Calculated properties

WC gives InSr3O (P6_3/mmc) (remark: doubtful: it includes the strain energy of another functional's geometry) a formation energy of -1.44 eV per atom.
PBEsol gives Hf2PtSi2 (P4/mbm) a density of states within about 0.2 eV of the Fermi level of 0.415 states/eV per atom, a shear modulus (Hill average) of 97.00 GPa, a Young's modulus (Hill average) of 247.9 GPa, an elastic constant C11 of 307.8 GPa, an elastic constant C12 of 130.1 GPa and an elastic constant C13 of 139.7 GPa.